{"formula": "bare TiN(100)", "case": "reaction [C4H9S]* + NiCp2 → C5H5* + [C4H9S]Ni(C5H5) (NiCp2 = bis(cyclopentadienyl)nickel) at a full inhibitor layer of butanethiol (bound by BuSH → C4H9S* + ½ H2; 5.6 per nm²), 1.78 nm² cell, gas at 10 Pa", "xc": "transition-state theory on r2SCAN+rVV10", "remark": "not checked against measurements; from a constrained structure, not a true saddle; the final products' energy is unknown; the reference layer relaxed to a lower form; with estimated vibrations", "log10 of the net rate per site in s⁻¹ at 150 °C, ignoring competing reactions": -59.8, "log10 of the net rate per site in s⁻¹ at 250 °C, ignoring competing reactions": -48.3, "log10 of the net rate per site in s⁻¹ at 350 °C, ignoring competing reactions": -40.5}
{"formula": "OH-covered wurtzite CoO(0001) (5.7 bridging OH/nm²) as a model for the native oxide on Co", "case": "reaction C4H9O3P* + H* + H2O → BuPO3H2 + OH* at a full inhibitor layer of butylphosphonic acid (bound by BuPO3H2 → PC4H10O3* + H*; 2.8 per nm²), 1.40 nm² cell, gas at 10 Pa", "xc": "transition-state theory on optB88-vdW//r2SCAN+rVV10", "remark": "r2SCAN+rVV10 missed its lab check on layers' densities and losses; a higher saddle may lie on the way; an unconfirmed saddle; includes a rearrangement of the surface; other bonds change too; the loss may only thin the layer; this method nearly closes the oxide's gap; with estimated vibrations", "log10 of the net rate per site in s⁻¹ at 150 °C, ignoring competing reactions": -11.5, "log10 of the net rate per site in s⁻¹ at 250 °C, ignoring competing reactions": -7.6, "log10 of the net rate per site in s⁻¹ at 350 °C, ignoring competing reactions": -4.9, "log10 of the net rate per site in s⁻¹ at 450 °C, ignoring competing reactions": -3.1}
{"formula": "OH-terminated amorphous Al₂O₃ (7.2 OH nm⁻²)", "case": "reaction C8H11O3Si* + H* → C8H12O3Si at a full inhibitor layer of trimethoxy(phenyl)silane (bound by SiPh(OMe)3 + H* → SiC8H11O2* + CH4O; 1.8 per nm²), 1.11 nm² cell", "xc": "transition-state theory on optB88-vdW//r2SCAN+rVV10", "remark": "r2SCAN+rVV10 missed its lab check on layers' densities and losses; one patch of a glass that a learned potential made; the slab has a lower form", "log10 of the net rate per site in s⁻¹ at 150 °C, ignoring competing reactions": -3.9, "log10 of the net rate per site in s⁻¹ at 250 °C, ignoring competing reactions": 0.8, "log10 of the net rate per site in s⁻¹ at 350 °C, ignoring competing reactions": 4.0, "log10 of the net rate per site in s⁻¹ at 450 °C, ignoring competing reactions": 6.3}
{"formula": "bare (111) face of copper", "case": "reaction C12H28NSi* + H2 → SiMe2(nOct)(NMe2) + H* at a full inhibitor layer of (dimethylamino)dimethyl(octyl)silane (bound by SiMe2(nOct)(NMe2) → SiC12H28N* + ½ H2; 1.3 per nm²), 1.48 nm² cell, gas at 10 Pa", "xc": "transition-state theory on r2SCAN+rVV10", "remark": "this method missed its lab check on layers' densities and losses; crowded by its periodic images", "log10 of the net rate per site in s⁻¹ at 150 °C, ignoring competing reactions": -1.4, "log10 of the net rate per site in s⁻¹ at 250 °C, ignoring competing reactions": -0.5, "log10 of the net rate per site in s⁻¹ at 350 °C, ignoring competing reactions": 0.1, "log10 of the net rate per site in s⁻¹ at 450 °C, ignoring competing reactions": 0.5}
{"formula": "amorphous WO₃ with 4.1 OH/nm² (model of the native oxide on W)", "case": "reaction MoCl5 → MoCl4* + Cl* at a full inhibitor layer of ethanol (bound by EtOH + OH* → C2H5O* + H2O; 3.4 per nm²), less one molecule per cell,, 1.46 nm² cell, gas at 10 Pa", "xc": "transition-state theory on rev-vdW-DF2//r2SCAN+rVV10", "remark": "not checked against measurements; a lower path may exist; one patch of a glass that a learned potential made; the product can fall back, so it assumes a further step that takes 1 s; the top may be a constrained point on the way into the layer; with estimated vibrations", "log10 of the net rate per site in s⁻¹ at 250 °C, ignoring competing reactions": -5.7, "log10 of the net rate per site in s⁻¹ at 400 °C, ignoring competing reactions": -7.4, "log10 of the net rate per site in s⁻¹ at 550 °C, ignoring competing reactions": -8.5}
{"formula": "OH-terminated amorphous SiO₂ (4.1 OH nm⁻²)", "case": "reaction [C6H5O]* + Ru(tmm)(CO)3 → [C6H5O]Ru(tmm)(CO)2* + CO (Ru(tmm)(CO)3 = tricarbonyl(trimethylenemethane)ruthenium) at a full inhibitor layer of phenol (bound by phenol + OH* → C6H5O* + H2O; 4.1 per nm²), 1.45 nm² cell, gas at 10 Pa", "xc": "transition-state theory on optB88-vdW//r2SCAN+rVV10", "remark": "not checked against measurements; from a constrained structure, not a true saddle; one patch of a glass that a learned potential made; the final products' energy is unknown; the slab has a lower form; with estimated vibrations", "log10 of the net rate per site in s⁻¹ at 150 °C, ignoring competing reactions": -48.1, "log10 of the net rate per site in s⁻¹ at 250 °C, ignoring competing reactions": -39.2, "log10 of the net rate per site in s⁻¹ at 350 °C, ignoring competing reactions": -33.2}
{"formula": "bare (110) face of molybdenum", "case": "reaction MoO2Cl2 → MoO2Cl* + Cl* at a full inhibitor layer of CF3C2H4SH (bound by CF3C2H4SH → C3H4SF3* + ½ H2; 5.9 per nm²), less one molecule per cell,, 1.54 nm² cell, gas at 10 Pa", "xc": "transition-state theory on r2SCAN+rVV10", "remark": "not checked against measurements; from a constrained structure, not a true saddle; the rate leaves out the wait in a deeper state, so may be far too fast; the reference layer relaxed to a lower form; the top may be a constrained point on the way into the layer; the top of the way in, as none of the reaction's own was located; with estimated vibrations", "log10 of the net rate per site in s⁻¹ at 250 °C, ignoring competing reactions": -2.6, "log10 of the net rate per site in s⁻¹ at 400 °C, ignoring competing reactions": -2.1, "log10 of the net rate per site in s⁻¹ at 550 °C, ignoring competing reactions": -1.8}
{"formula": "a-Si₃N₄ slab terminated by NH₂ (4.3 nm⁻²) and NH (4.3 nm⁻²)", "case": "reaction N-H* + Ru(EtCp)2 → N-Ru(EtCp)* + EtCpH (Ru(EtCp)2 = bis(ethylcyclopentadienyl)ruthenium) at a full inhibitor layer of phenol (bound by phenol → C6H5O* + H*; 1.7 per nm²), less one molecule per cell,, 1.16 nm² cell, gas at 10 Pa", "xc": "transition-state theory on rev-vdW-DF2//r2SCAN+rVV10", "remark": "not checked against measurements; an unconfirmed saddle; its edge-sharing tetrahedra may be unusually reactive; one patch of a glass that a learned potential made; the slab has a lower form; with estimated vibrations", "log10 of the net rate per site in s⁻¹ at 150 °C, ignoring competing reactions": -20.9, "log10 of the net rate per site in s⁻¹ at 250 °C, ignoring competing reactions": -16.2, "log10 of the net rate per site in s⁻¹ at 350 °C, ignoring competing reactions": -13.0}
{"formula": "bare W(110)", "case": "reaction Hf(NMe2)4 → Hf(NMe2)3* + NMe2* (Hf(NMe2)4 = tetrakis(dimethylamido)hafnium) at a full inhibitor layer of pentanenitrile (bound by BuCN → C5H8N* + ½ H2; 2.7 per nm²), 1.48 nm² cell, gas at 10 Pa", "xc": "transition-state theory on rev-vdW-DF2//r2SCAN+rVV10", "remark": "not checked against measurements; the product can fall back, so it assumes a further step that takes 1 s; with estimated vibrations", "log10 of the net rate per site in s⁻¹ at 150 °C, ignoring competing reactions": -26.1, "log10 of the net rate per site in s⁻¹ at 250 °C, ignoring competing reactions": -24.9, "log10 of the net rate per site in s⁻¹ at 350 °C, ignoring competing reactions": -24.0}
{"formula": "OH-covered m-HfO₂(1̄11) (terminal hydroxyls: 2.3 nm⁻², bridging hydroxyls: 2.3 nm⁻²)", "case": "reaction O-H* + Hf(NMe2)4 → O-Hf(NMe2)3* + HNMe2 (Hf(NMe2)4 = tetrakis(dimethylamido)hafnium) at a full inhibitor layer of aniline (bound by aniline + OH* → C6H6N* + H2O; 4.6 per nm²), less one molecule per cell,, 1.31 nm² cell, gas at 10 Pa", "xc": "transition-state theory on rev-vdW-DF2//r2SCAN+rVV10", "remark": "not checked against measurements; a higher saddle may lie on the way; from a constrained structure, not a true saddle; with estimated vibrations", "log10 of the net rate per site in s⁻¹ at 150 °C, ignoring competing reactions": -46.1, "log10 of the net rate per site in s⁻¹ at 250 °C, ignoring competing reactions": -39.0, "log10 of the net rate per site in s⁻¹ at 350 °C, ignoring competing reactions": -34.1}
{"formula": "bare (0001) face of ruthenium", "case": "reaction Ru(tmm)(CO)3 → Ru(tmm)(CO)3* (between the inhibitors; Ru(tmm)(CO)3 = tricarbonyl(trimethylenemethane)ruthenium) at a full inhibitor layer of FC6H4NH2 (bound by FC6H4NH2 → C6H5NF* + ½ H2; 2.5 per nm²), less one molecule per cell,, 1.57 nm² cell, gas at 10 Pa", "xc": "transition-state theory on rev-vdW-DF2//r2SCAN+rVV10", "remark": "not checked against measurements; from a constrained structure, not a true saddle; the top may be a constrained point on the way into the layer; with estimated vibrations", "log10 of the net rate per site in s⁻¹ at 150 °C, ignoring competing reactions": -4.9, "log10 of the net rate per site in s⁻¹ at 250 °C, ignoring competing reactions": -4.3, "log10 of the net rate per site in s⁻¹ at 350 °C, ignoring competing reactions": -3.9}
{"formula": "Si₀.₅Ge₀.₅(100) surface with each dimer's Si bearing OH and its Ge bearing H, on alternate sides of the dimer row", "case": "reaction O-H* + MoF6 → O-MoF5* + HF, 1.22 nm² cell, gas at 10 Pa", "xc": "transition-state theory on r2SCAN+rVV10", "remark": "this method missed its lab check on sticking probabilities; an electron probably moves on adsorption; one random arrangement of the alloy", "log10 of the net rate per site in s⁻¹ at 150 °C, ignoring competing reactions": 4.2, "log10 of the net rate per site in s⁻¹ at 250 °C, ignoring competing reactions": 3.8, "log10 of the net rate per site in s⁻¹ at 350 °C, ignoring competing reactions": 3.2, "log10 of the net rate per site in s⁻¹ at 450 °C, ignoring competing reactions": 2.7}
{"formula": "bare cubic TaN(100), distorted", "case": "reaction [C6H6N]* + Ta(NMe2)5 → NMe2* + [C6H6N]Ta(NMe2)4* (Ta(NMe2)5 = pentakis(dimethylamido)tantalum) at a full inhibitor layer of aniline (bound by aniline → C6H6N* + ½ H2; 3.9 per nm²), less one molecule per cell,, 1.54 nm² cell, gas at 10 Pa", "xc": "transition-state theory on r2SCAN+rVV10", "remark": "not checked against measurements; from a constrained structure, not a true saddle; its electronic state is in doubt; the final products' energy is unknown; the ideal slab's distortion is peculiar to this cell; with estimated vibrations", "log10 of the net rate per site in s⁻¹ at 150 °C, ignoring competing reactions": -65.0, "log10 of the net rate per site in s⁻¹ at 250 °C, ignoring competing reactions": -53.7, "log10 of the net rate per site in s⁻¹ at 350 °C, ignoring competing reactions": -46.0}
{"formula": "NiSi(010) (bare, space group Pnma, shortest axis b)", "case": "reaction MoO2Cl2 → MoOCl2* + O* at a full inhibitor layer of butanethiol (bound by BuSH → C4H9S* + H*; 4.4 per nm²), less one molecule per cell,, 1.13 nm² cell, gas at 10 Pa", "xc": "transition-state theory on rev-vdW-DF2//r2SCAN+rVV10", "remark": "not checked against measurements; from a constrained structure, not a true saddle; the rate leaves out the wait in a deeper state, so may be far too fast; the reference layer relaxed to a lower form; the slab has a lower form; the top may be a constrained point on the way into the layer; with estimated vibrations", "log10 of the net rate per site in s⁻¹ at 250 °C, ignoring competing reactions": -0.3, "log10 of the net rate per site in s⁻¹ at 400 °C, ignoring competing reactions": -1.2, "log10 of the net rate per site in s⁻¹ at 550 °C, ignoring competing reactions": -3.5}
{"formula": "a-TiO₂ (4.1 OH/nm²) bearing O-MoH(C₅H₅)₂* formed by O-H* + Cp2MoH2 → O-MoH(C₅H₅)₂* + H₂", "case": "reaction MoH(C5H5)2* + H2 → MoH2(C5H5)* + CpH, 1.46 nm² cell, gas at 10 Pa", "xc": "transition-state theory on r2SCAN+rVV10", "remark": "not checked against measurements; a lower path may exist; one patch of a glass that a learned potential made; the adsorbed and transition states count from slightly different forms of the surface; the reference surface relaxed to a lower form; the surface rearranged as it relaxed; with estimated vibrations", "log10 of the net rate per site in s⁻¹ at 150 °C, ignoring competing reactions": -16.4, "log10 of the net rate per site in s⁻¹ at 250 °C, ignoring competing reactions": -12.8, "log10 of the net rate per site in s⁻¹ at 350 °C, ignoring competing reactions": -10.4, "log10 of the net rate per site in s⁻¹ at 450 °C, ignoring competing reactions": -8.6}
{"formula": "disordered RuO₂ adlayer on Ru(0001) with surface OH coverage of 3.8 per nm² (model of native RuOx on Ru)", "case": "reaction Ta(NMe2)5 → C10H29N5Ta* + H* (by C-H scission; Ta(NMe2)5 = pentakis(dimethylamido)tantalum), 1.57 nm² cell, gas at 10 Pa", "xc": "transition-state theory on r2SCAN+rVV10", "remark": "this method missed its lab check on sticking probabilities; one patch of a glass that a learned potential made; other bonds change too; the product can fall back, so it assumes a further step that takes 1 s; with estimated vibrations", "log10 of the net rate per site in s⁻¹ at 150 °C, ignoring competing reactions": -6.4, "log10 of the net rate per site in s⁻¹ at 250 °C, ignoring competing reactions": -5.2, "log10 of the net rate per site in s⁻¹ at 350 °C, ignoring competing reactions": -4.4, "log10 of the net rate per site in s⁻¹ at 450 °C, ignoring competing reactions": -4.6}
{"formula": "hydroxylated hexagonal La2O3(0001), with 10.0 OH per nm²", "case": "reaction O-H* + HfCl4 → O-HfCl3* + HCl at a full inhibitor layer of aniline (bound by aniline + OH* → C6H6N* + H2O; 3.3 per nm²), less one molecule per cell,, 1.20 nm² cell, gas at 10 Pa", "xc": "transition-state theory on HSE06-D3(BJ)//r2SCAN+rVV10", "remark": "not checked against measurements; from a constrained structure, not a true saddle; the slab has a lower form; the surface has many forms, and lower ones may exist; the true top may be higher; with estimated vibrations", "log10 of the net rate per site in s⁻¹ at 150 °C, ignoring competing reactions": 4.2, "log10 of the net rate per site in s⁻¹ at 250 °C, ignoring competing reactions": 4.1, "log10 of the net rate per site in s⁻¹ at 350 °C, ignoring competing reactions": 4.1}